First-principles data

Formula & Symmetry & Case & Functional & Antisite fraction at 1000 K from an MLIP-based cluster expansion [%] & Ordering energy from an MLIP-based cluster expansion [meV atom⁻¹] \\
\hline
BeZn₃Se₄ & I4̄2m & pair: Be Zn & PET-MAD, in a cluster expansion on structures that the potential relaxed and DFT didn't & 75 & 8 \\
ordered MgSe₀.₂S₀.₈ & I4/m & pair: S Se & PET-MAD, in a cluster expansion on structures that the potential relaxed and DFT didn't & 80 & 0.0 \\